With r2SCAN+rVV10, we obtain for CsAlTe2 in C2/c a ρ of 4.31 g/cm^3, a decomposition energy (negative if stable) of -94 meV per atom and an E_coh of 3.38 eV per atom.
With r2SCAN+rVV10, we obtain for Cl4Li2Mn in No. 12 a maximum magnetic moment on an individual atom of 4.40 μB, a spontaneous magnetization of 0.00 T and an energy gain of the FM state over the most stable alternative spin configuration of -4.7 meV per magnetic atom.
Calculations on Cr2Lu2O7 in No. 12 with r2SCAN+U yield a magnetic moment of 0.00 μB/atom.
With HSE, we obtain for Ca2O4Ti in No. 227 a theoretical band gap Eg of 5.75 eV.
Calculations on Mg7S10Y2 in No. 2 with HSE yield a decomposition energy (negative if stable) of 37 meV per atom.
With HSE06+D3, we obtain for BiLaOSe2 in No. 129 a magnetic moment of 0.00 μB/atom.
With HSE, we obtain for Rb3S4Ta in No. 62 a formation energy per atom of -1.40 eV per atom.
Calculations on BaO6Os2 in No. 38 with r²SCAN yield a maximum magnetic moment on an individual atom of 0.93 μB, a spontaneous magnetization of 0.00 T and an energy gain of the FM state over the most stable alternative spin configuration of -157 meV per magnetic atom.
Calculations on BIr4W4 in No. 12 with GGA-PBE yield a formation energy per atom of -0.22 eV per atom.
With GGA-PBE, we obtain for SnTi2 in No. 194 a ρ of 6.45 g/cm^3, a decomposition energy (negative if stable) of 2 meV per atom, an E_coh of 4.91 eV per atom and a Fermi-level density of states of 0.34 per eV per atom.
With r²SCAN, we obtain for CoKO2 in No. 129 a maximum magnetic moment on an individual atom of 2.59 μB and a spontaneous magnetization of 0.00 T.
Calculations on AlCsO8S2 in No. 147 with G0W0 from r2SCAN yield a smallest direct quasiparticle gap from G0W0 on top of r2SCAN of 9.65 eV and an offset of the smallest direct gap above the band gap in G0W0 starting from r2SCAN of 0.13 eV.
Calculations on IrLiP in No. 129 with r²SCAN yield a formation energy per atom of -0.69 eV per atom.
Calculations on Mn2TaAs2F3 in C2 with HSE yield a theoretical band gap Eg of 1.51 eV.
With r2SCAN+rVV10, we obtain for K2Pd3Se4 in No. 70 a theoretical band gap Eg of 0.90 eV.
Calculations on Nd5Tl3 in I4/mcm with GGA-PBE yield an average volume per atom of 31.4 Å3/atom.
In the lab, LaP (Fm-3m) shows a density of 5.157 g/cm³ (X-ray). With BEEF-vdW, we obtain for NaCl-type LaP a ρ of 5.05 g/cm^3.
Calculations on V6Si2B in P-62m with r²SCAN (remark: the magnetic order is undecided) yield a magnetic moment of 0.11 μB/atom.
Calculations on Al2B2O7Sr in No. 155 with r2SCAN+rVV10 yield a magnetic moment of 0.00 μB/atom.
Measurements on FeRu2Sn (Fm-3m) find a saturation moment per atom of 0.825 μB (Heusler, 77 K, in a field of 7 kOe). Calculations on L21 FeRu2Sn with r2SCAN+rVV10 yield a magnetic moment of 1.08 μB/atom.
Calculations on Mo2Co3Si in P63/mmc with r²SCAN yield a ρ of 9.23 g/cm^3, a decomposition energy (negative if stable) of 28 meV per atom, an E_coh of 5.20 eV per atom and a Fermi-level density of states of 1.00 per eV per atom.
With GGA-PBE, we obtain for Ti2W2Os2Si3 in Ima2 a formation energy per atom of -0.55 eV per atom.
Calculations on CrCsF5Sr in No. 139 with r2SCAN+U+rVV10 yield a magnetic moment of 0.00 μB/atom.
Calculations on A15 SnZr3 with GGA-PBEsol yield a formation energy per atom of -0.42 eV per atom.